Calculated properties

Within GGA-PBEsol, O diffusion along the coincidence interface of Rh(111) with N-terminated wurtzite AlN(000-1) (lattices matched 4:3 by surface cells, in-plane rotation 30°, AlN lattice strained to fit by -0.1% and -0.1%) (remark: the same calculation in r2SCAN missed its lab check; an idealized interface; metastable, as the host can rebuild around the defect) is found to have an activation energy including any defect formation (along [-101]) of 1.77 eV, an activation energy including any defect formation (along [1-21]) of 1.77 eV, an activation energy in the easiest direction minus the bulk's of 0.28 eV and an activation energy in the easiest direction minus the bulk's, plus the segregation energy of -1.09 eV.